First-principles data

At the LDA level, ZrAuCd4 (P6/mmm) (on the lattice of ZrAuZn4) shows a theoretical E_g of 0.00 eV.

At the HSE level, tetragonal BaLaS2F (#129) (-0.5% biaxial strain in the (100) plane) shows a theoretical E_g of 1.29 eV.

At the HSE level, LaYSe3 (Fdd2) shows a theoretical E_g of 2.43 eV.

At the DD-RSH-CAM level, AuAsO2 (P21/m) shows a theoretical E_g of 2.82 eV.

According to SCAN+rVV10, tetragonal CoSi2 (#140) has a theoretical E_g of 0.00 eV.

At the LDA level, rhombohedral Al3B2As5 (#160) (+2.4% biaxial strain in the (10-10) plane, other dimensions held) shows a theoretical E_g of 0.47 eV.

At the AM05+U level, monoclinic Cu2NiSiO4 (#10) (-0.8% uniaxial strain along [001]) shows a theoretical E_g of 2.06 eV.

According to r²SCAN, orthorhombic Mg2Cd5Te7 (#44) has a theoretical E_g of 1.63 eV.

According to HSE, monoclinic HgPb2Br4 (#12) has a theoretical E_g of 2.10 eV.

According to r2SCAN+D4, monoclinic Be2Si2PSb3 (#5) has a theoretical E_g of 0.74 eV.

At the GGA-PBEsol level, cubic ordered Mg0.75Hg0.25Te (#215) shows a theoretical E_g of 1.15 eV.

At the LDA level, orthorhombic WNbCN (#51) (on the lattice of TaNbCN) shows a theoretical E_g of 0.00 eV.